{"compound": "a free-standing (101) film of 6 cation layers cut from tetragonal (P42/nmc) ZrO2", "system": "indexed on a 3.6 × 3.6 × 5.2 Å cell, with 2 H2O taken up on each face, doped with 1 La for Zr and 1 interstitial H per 45 Å² cell, dopants in the second cation layer", "method": "PBEsol on r2SCAN+rVV10 geometries", "remark": "the same calculation in r2SCAN+rVV10 missed its lab check", "energy change on moving La from the middle of the film to the given site (negative if favorable) [eV per La]": -0.600}